DFT results

HSE06 ΔSCF run on heteroepitaxial Si0.5Ge0.5 on Si(001) constrained to the substrate's in-plane lattice constant, Ge atom (bonded to 3 Si at 2.37 to 2.40 Å and 1 Ge at 2.44 Å; 3.9 Å from the defect's centre; 4.9 Å into the Si0.5Ge0.5 from the interface) at a Ge vacancy (charge 0; 2.1 Å into the Si0.5Ge0.5 from the interface) in a stack (remark: atoms' shifts narrowly missed their lab check; one small model of the interface) finished: Ge 2p chemical shift relative to the same atom in the absence of the defect = -0.09 eV
ωB97M-V//ωB97X-D3(BJ) run on ligand-exchange pathway from SiBr4 + SiH3N(CH3)2 to SiBr3N(CH3)2 + SiH3Br in the gas phase (remark: not checked against measurements) finished: molar Gibbs energy change on reaction at 400 °C and a pressure of 1 bar = -38.0 kJ/mol
ωB97M-V//r2SCAN+rVV10 run on WF6 on a β-Si3N4(10-10) substrate with NH2 and NH areal densities of 4.5 and 4.5 nm⁻², respectively, non-dissociative adsorption, θ = 0.76 nm⁻² (remark: not checked against measurements; a bond of the surface opens) finished: adsorption energy E_ads (negative = exothermic) = -1.22 eV
HISS + one-dimensional multiphonon theory with HSE06 coupling run on α-Al2O3 (space group R-3c), Ga on Al's site next to a vacancy of O, net spin 1 μB at charge +1 and 0 μB at charge 0 (remark: one charge is never the lowest (negative U); such values missed their lab check badly, and real capture can be far faster) finished: direct multiphonon hole capture cross-section at 300 K, charge state 0 = 5.8e-22 cm²